| formula | symmetry | theory | result |
|---|---|---|---|
| tetragonal NdCuOSe | P4/nmm | r2SCAN | conduction-band density-of-states effective mass 0.30 mₑ; CB effective density of states at room temperature 4.2e+18 cm⁻³; energy separation between the two lowest conduction bands 0.33 eV; hole effective mass 0.96 mₑ; valence-band density-of-states effective mass 2.3 mₑ; valence band effective density of states N_v at room temperature 9e+19 cm⁻³ |
| Au8Al2Bi | C2/m | r2SCAN | CIE L* 88; redness (a*) 0.00; CIELAB b* 1; CIELAB chroma C* 1 |